Computed values

Calculations on In/Sb-substituted TiO2 with the α-PbO2 crystal structure (1 Ti-site In and 1 Ti-site Sb per 16 f.u.) (lowest in energy of the arrangements tried, cell shape and volume relaxed, space group P1) with HSE06 on r2SCAN+rVV10 geometries (remark: not checked against measurements; the α-PbO2-type cell's phonons weren't tested) yield a calculated E_g of 4.13 eV. With HSE06 on r2SCAN+rVV10 geometries, we obtain for Hf0.5Zr0.5O2 in the polar orthorhombic Pca2_1 phase ((101) film, -1% biaxial strain, Hf16Zr16O64 SQS cell, homogeneous polarization switching with polar and spacer layers interchanged) a calculated E_g (at the transition state) of 6.03 eV. Calculations on the polar Pca2₁ phase of Hf0.5Zr0.5O2 with 6.25 cat.% Ba and 6.25 cat.% W (zero external stress, single Hf14Zr14Ba2W2O64 SQS cell, concerted ferroelectric switching via tetragonal geometry) with HSE06 on r2SCAN+rVV10 geometries (remark: the tetragonal structure is distorted) yield a calculated E_g (at the transition state) of 4.09 eV. With HSE06 on r2SCAN+rVV10 geometries, we obtain for a bilayer of BiTeCl (Te-Bi-Cl from the bottom) on BiTeCl (Cl-Bi-Te from the bottom) in AcB AcB stacking (sites lettered from the bottom, anions in capitals) (remark: not checked against measurements) a calculated E_g of 1.83 eV. With DD-PBE0 on r2SCAN+rVV10 geometries, we obtain for C-doped CaTiO3 perovskite (1 C replacing Ti per 8 f.u.) (P1 crystal, free of mechanical stress) (remark: not checked against measurements) a calculated E_g of 4.28 eV. Calculations on rock salt Al0.75Sc0.25N with As on 2.08% of the anion sites (zero stress, one Al36Sc12N47As special quasirandom structure (SQS)) with r2SCAN+rVV10 (remark: the same calculation in HSE06 missed its lab check) yield a calculated E_g (counting any defect levels) of 1.90 eV. Calculations on the 8-formula-unit SrZrO3 perovskite supercell with 1 Nb substituted for Zr and 1 N for O (lowest in energy of the arrangements tried, cell shape and volume relaxed, space group P1) with HSE06 on r2SCAN+rVV10 geometries (remark: not checked against measurements) yield a calculated E_g of 4.20 eV. Calculations on rock salt Al0.75Sc0.25N with Si on 8.33% of the cation sites and C on 8.33% of the anion sites (stress-free, one quasi-random Al32Sc12Si4C4N44 cell) with HSE06 on r2SCAN+rVV10 geometries (remark: this method missed its lab check) yield a calculated E_g (counting any defect levels) of 2.70 eV. With HSE06 on r2SCAN+rVV10 geometries, we obtain for the perovskite modification of PbTiO3 ((110) epilayer, in-plane strain ε_∥ = -2%, space group Pm) (remark: not checked against measurements) a calculated E_g of 2.93 eV. With DD-PBE0 on r2SCAN+rVV10 geometries, we obtain for rocksalt MgO with 1 Sc_Mg and 1 Li_Mg per 16 f.u. (most stable ordering identified (I4/mmm), optimized at zero stress) (remark: not checked against measurements) a calculated E_g of 8.02 eV. With HSE06 on r2SCAN+rVV10 geometries, we obtain for rocksalt MgO with 2 Li_Mg and 2 F_O per 16 f.u. (lowest arrangement found, stress-free, space group Fmmm) (remark: not checked against measurements) a calculated E_g of 6.58 eV. With LDA, we obtain for an α-In2Se3-type monolayer of In2Se2Te (Se-In-Se-In-Te from the bottom) (relaxed from a polar start, fourfold metal below and sixfold above) (remark: not checked against measurements; rough, as the gap is nearly or fully closed; a negative gap means that bands overlap) a calculated E_g of -0.01 eV. With r2SCAN+rVV10, we obtain for tetragonal (P42/nmc) Hf0.5Zr0.5O2 with uncompensated vacancies on 3.12% of the O sites (clamped to the polar phase's (001) plane at -2% biaxial strain, in its own lowest orientation, one quasi-random Hf16Zr16O62 cell) (remark: not checked against measurements) a calculated E_g (counting any defect levels) of 1.33 eV. Calculations on a bilayer of WSiGeN4 (N-Si-N-W-N-Ge-N from the bottom) in AbBcBbA CbBaBbC stacking (sites lettered from the bottom, anions in capitals) with rev-vdW-DF2 (remark: not checked against measurements) yield a calculated E_g of 1.19 eV. Calculations on TiO2:S (rutile, 1 S_O in 16 f.u.) (stress-free, space group Fmm2) with DD-PBE0 on r2SCAN+rVV10 geometries (remark: not checked against measurements; the rutile cell can't hold a distortion that may lower it) yield a calculated E_g of 2.23 eV.